Computed values

When the asymmetric 26.5° grain boundary (7 -12 4)/(-13 -6 2) (Σ19) in bcc Mo is calculated with PBEsol (remark: not checked against measurements), the excess energy of the grain boundary per unit area is 1.51 J/m².